Computed values

TiV₅CrMo in Immm, No. 71 by DFT-HSE06 -> theoretical Eg 0.00 eV
Hf₂Ni₂Zn₃ in C2/m, No. 12 by vdW-DF-C09 -> theoretical Eg 0.00 eV